Crystal & System & Functional & Remark & Zn 2p3/2 XPS shift relative to Zn bonded to 2 C in diethylzinc vapor [eV] & Initial-state part of the Zn 2p3/2 shift (relative to Zn bonded to 2 C in gaseous ZnEt2) [eV] & Final-state (screening) part of the Zn 2p3/2 shift (relative to Zn bonded to 2 C in gaseous ZnEt2) [eV] \\
\hline
hydroxylated monoclinic ZrO2(-111), with 2.3 terminal OH, 2.3 bridging OH and 2.3 H2O per nm² & Zn atom (in C2H5Zn; bonded to C, and to 3 O of the surface) of the adsorbed product of the step O-H* + ZnEt2 → O-ZnEt* + C2H6, coverage 0.75 per nm² & r2SCAN ΔSCF on r2SCAN+rVV10 geometries & not checked against measurements; the product may have lower forms & -2.28 & -1.28 & -1.00 \\